Crystal; Space group; Case; Method; Remark; Workfunction [eV]; measured
rhombohedral bismuth (11-20) surface; R-3m, #166; 11.3 Å slab; PBE; -; 4.20; Bi (A7, R-3m): work function 4.36 eV (photoelectric)
rock salt lutetium nitride (001) surface; -; 9.4 Å slab; PBE; -; 2.77; -
NiAs-type chromium monotelluride (11-20) surface; -; 4.0 Å slab; LDA; -; 4.36; -
HfTiSi2 (010) surface; P21/m, #11; 3.7 Å slab; WC; -; 3.97; -
HfTi4N5 (001) surface; Immm, #71; 22.9 Å slab; PBE; -; 3.04; -
ThFe2CSi (100) surface; Cmcm, #63; 5.8 Å slab; PBEsol; -; 4.09; -
W2MoSi6 (001) surface; Fmmm, #69; 6.8 Å slab; rev-vdW-DF2; -; 4.59; -
Pb2CGe (11-20) surface; R3m, #160; 6.2 Å slab; PBEsol; doubtful: the cells may differ in a second way, such as a distortion that only some of them made, so their differences needn't come from the stated change; 3.51; -
CuAl2-type chromium diantimonide (101) surface; -; 10.6 Å slab; r2SCAN; doubtful; 4.39; -
titanium monoselenide; -; (100)-oriented slab, approximately 10 Å thick; vdW-DF2; -; 4.79; -
AgSe (110) surface; F-43m, #216; 12.4 Å slab; PBEsol; -; 5.87; -
hafnium ditelluride; P-3m1, #164; nanosheet, 2L; r2SCAN; -; 4.83; -
HfCo2Si (110) surface; P4/mmm, #123; 5.9 Å slab; PBE; -; 4.05; -
Fe2SSe; P4mm, #99; nanosheet, 3L; rev-vdW-DF2; doubtful; 5.00; -
Al4Te2SeS; -; substitutional I on the S site in a sheet, 1/4 substitution; LDA; doubtful; 4.01; -
ruthenium; -; (10-10)-oriented slab, thickness ≈ 12 Å, Cu substituted for the outermost Ru; PBEsol; -; 5.10; -
MnP-type tungsten phosphide (100) surface; Pnma, #62; 14.2 Å slab; rSCAN; -; 5.05; -
ScZn2 (001) surface; I41/amd, #141; 5.9 Å slab; PBE; -; 3.29; -
CaF2-type cobalt disilicide (111) surface; -; 12.4 Å slab; PBEsol; -; 5.06; CoSi2 (Fm-3m): work function 4.55 eV (polycrystal)
CaPd2Ge2; I4/mmm; (100) surface, 8.7 Å film; optB88-vdW; -; 4.27; -
NbW2 (001) surface; I4/mmm, #139; 14.5 Å slab; PBE; -; 4.10; -
SnSi2; I41/amd; (110) surface, 8.7 Å film; LDA; -; 4.84; -
InGaSe2; -; Cd substituting for In in a sheet, 1 in 9; vdW-DF-C09; doubtful; 5.83; -
RuCoSi2; P21; (001) surface, 9.1 Å film; PBEsol; -; 4.57; -